Ba4ZnCdAs2Sb2 in #8 by BLYP+D3(BJ) (remark: doubtful: it includes the strain energy of another functional's geometry) -> formation enthalpy -1.04 eV atom⁻¹
CaMgP2Te3Se3 in #1 by rev-vdW-DF2 -> formation enthalpy -0.57 eV atom⁻¹